Calculated properties

cerium monosilicide (No. 62) was studied in rev-vdW-DF2, where its ΔHf equals -0.62 eV per atom.
Within BLYP, K2FeGe3Se8 (No. 4) (remark: it relaxed far from the starting structure) is found to have a ΔHf of -0.57 eV per atom.